Simulation summary

Q: What does r2SCAN+D3(BJ) give for Ge₃SiC₄ (P6̄m2)?
A: The computed widest gap near the Fermi level is 1.758 eV and the computed gap between filled and empty levels is 1.758 eV.

Q: What does HSE give for Al substituting for Sn (site 3 of 3) in BaSn3S4 (Pm) (1 in 12)?
A: The computed widest gap near the Fermi level is 0.458 eV and the computed gap between filled and empty levels is 0.000 eV.

Task: estimate the r²SCAN result for LiBaP (P-6m2).
Answer: computed widest gap near the Fermi level 1.063 eV and computed gap between filled and empty levels 1.063 eV

Q: What does HSE give for a neutral vacancy on the Cr sublattice (VCr) in CrLiRbO₄ (P31c) (42-atom cell)?
A: The computed widest gap near the Fermi level is 3.134 eV, the computed gap between filled and empty levels is 3.134 eV, the net spin moment of the cell is 6 μB and the largest spin moment on one atom is 1.453 μB.